Computed values

## Rh(CH2CHCH2)3* dissociation into Rh(CH2CHCH2)2* and CH2CHCH2* on Rh(211) with 7.9 preadsorbed NH per nm², slab cell with a surface area of 1.78 nm²
optB88-vdW//rev-vdW-DF2 results
remark: the same calculation in rev-vdW-DF2 missed its lab check on clean surfaces' barriers; an adsorbed state may be short-lived
forward barrier Ea,fwd, referenced to the adsorbed reactant: 0.17 eV

## α-Al2O3 (R-3c), Si on Al's site next to a vacancy of Al, charge +1, C3 symmetry
HSE06 at r²SCAN's lattice results
remark: the ground state's spin is unsure
average distance between the defect Si atom and 3 neighboring O atoms: 1.762 Å